First-principles data

With r2SCAN, we obtain for a (111) slab of NiZr2P in P21/m, no. 11 (NSP calculation) a surface energy of 1.74 J/m2.
Calculations on the (011) surface of Ag2BeSiS4 in Pc with r2SCAN yield a surface energy of 0.33 J/m2.
Calculations on a (10-11) slab of Ag2CaTe2 in P-3m1, no. 164 with r2SCAN yield a surface energy of 0.23 J/m2.
Calculations on a (31-2) slab of Ti4FeS8 in C2/m, no. 12 with r2SCAN yield a surface energy of 0.45 J/m2.
With r2SCAN, we obtain for a (101) slab of Ga4Mn3 in C2/m, no. 12 a surface energy of 1.14 J/m2.
With r2SCAN, we obtain for a (112) slab of AlSr3O4F in I4/mcm, no. 140 a surface energy of 1.01 J/m2.
Calculations on a (100) slab of PmTl3S3 in P21/m, no. 11 with r2SCAN+rVV10 yield a surface energy of 0.22 J/m2.
Calculations on a (01-12) slab of GaCaGeH in P3m1, no. 156 with r2SCAN (remark: may be polar) yield a surface energy of 0.87 J/m2.
Calculations on a (001) slab of Mg2Si5N8 in Cc, no. 9 with r2SCAN+rVV10 (remark: may be polar) yield a surface energy of 2.67 J/m2.
Calculations on a (10-1) slab of Cd3Mg2TeS4 in P21, no. 4 with r2SCAN yield a surface energy of 0.39 J/m2.
With r2SCAN, we obtain for a (100) slab of orthorhombic Sr2Ge in Pnma, no. 62 a surface energy of 0.61 J/m2.
With r2SCAN+rVV10, we obtain for a (211) slab of chalcopyrite SnCdAs2 in I-42d, no. 122 a surface energy of 0.72 J/m2.